DFT results

- CuWTi2 in P4/mmm, neutral O interstitial, 32 atoms per supercell: r²SCAN maximum atomic displacement in the host lattice 0.369 Å
- LaCoNiAs2 in I-4m2, (100) surface, 8.1 Å film: HISS (remark: doubtful) work function 4.2 eV
- In6TeS3Se2 in Cm: r2SCAN+D3(BJ) length of lattice vector a 20.69 Å, b 4.003 Å, unit cell dimension c 8.778 Å, ρ 5.082 g/cm^3, average nearest-neighbor distance 2.584 Å, angle between the a and c axes of the conventional cell 105.7 degrees
- Pb2ZrNbO6 in R3m, Au substituting for Pb (site 1 of 2), 1 in 8: GGA-PBEsol electronic density of states near the Fermi level (within about 0.4 eV) 0.258 states/eV per atom
- Zn2Cu2La in I4/mmm, neutral Zn-on-La antisite defect, 25 atoms per supercell: HSE12 electronic density of states near the Fermi level (within about 0.4 eV) 0.440 states/eV per atom
- Al2GaPAs2 in Immm, (001)-oriented surface, t_film = 5.7 Å: r²SCAN average nearest-neighbor distance 2.518 Å, slab thickness between the outermost nuclei 3.914 Å, minimum atomic pair distance r_min 2.425 Å
- Ca3PBrCl2 in P4/mmm: PET-OMAD-S (machine-learned potential) transverse acoustic velocity v_T in polycrystalline form 3.265 km s⁻¹, Debye temperature from elastic constants 362.4 K
- TiW2NbO8 in Cmm2, (100) surface, 10.1 Å film: BEEF-vdW work function 4.2 eV
- Zn2MgN2 in P-3m1, (11-20)-oriented surface, t_film = 6.6 Å: GGA-PBEsol theoretical band gap 0.7 eV
- VNb4TaC3 in P3m1: optB88-vdW electronic density of states near the Fermi level (within about 0.4 eV) 0.525 states/eV per atom
- A15 InNb3, Re replacing Nb, 1 of 24 replaced: r2SCAN+SOC electronic density of states near the Fermi level (within about 0.4 eV) 1.178 states/eV per atom
- Na2TlBiI6 in R3, neutral Na vacancy (site 1 of 2), 30-atom cell: r²SCAN (remark: doubtful: the moment doesn't fit the electron count, so bands are partly filled on this k-mesh) total spin moment per cell 0.778 Bohr magnetons, highest spin moment of any atom 0.151 Bohr magnetons
- Ni3Sb2As2 in P21/c, (010) surface, 9.5 Å film: BEEF-vdW work function 4.8 eV
- La4Se3SO4 in Cm: GGA-PBEsol ρ 6.177 g/cm^3, average nearest-neighbor distance 2.361 Å, length of lattice vector a 5.966 Å, b 13.43 Å, unit cell dimension c 5.961 Å, angle between the a and c axes of the conventional cell 90.05 degrees
- CsCl-type AlRu, Re replacing Ru, 1 of 16 replaced: OFR2 electronic density of states near the Fermi level (within about 0.4 eV) 0.729 states/eV per atom
- BaAuZnIn in R3m, (11-20) surface, 4.5 Å film: optPBE-vdW (remark: doubtful: it includes the strain energy of another functional's geometry) surface energy per unit area 0.6 J m⁻²